Simulation summary

Ca$_5$P$_3$H (P6$_3$/mcm), neutral Vac$_\text{P}$, 36-atom supercell, referenced to the pure elements by r2SCAN+rVV10 -> formation energy 4.7 eV
Pt$_3$Se$_4$Te$_2$, neutral Vac$_\text{Pt}$ (next to 3 Se and 3 Te) in a sheet, 27-atom supercell, referenced to the pure elements by PET-OMat-S (machine-learned potential) -> formation energy 2.6 eV
Al$_3$Sc$_2$N$_5$ (Imm2), neutral Vac$_\text{Sc}$, 50-atom supercell, referenced to the pure elements by mBEEF (remark: doubtful: it includes the strain energy of another functional's geometry) -> formation energy 8.6 eV
ZnNi$_6$Mn (P$\bar{6}$m2), neutral H$_\text{i}$, 24-atom supercell, referenced to the pure elements by r²SCAN -> formation energy 0.0 eV